Task: estimate the r²SCAN result for the (0001) face of hexagonal CrSi2 (12.6 Å film).
Answer: mean nearest-neighbour distance 2.404 Å, extent of the slab's atomic coordinates along the surface normal 10.61 Å and shortest nearest-neighbor distance 2.333 Å